M05-2X run on Cd2YPO6 (R-3) finished: computed smallest direct gap = 7.154 eV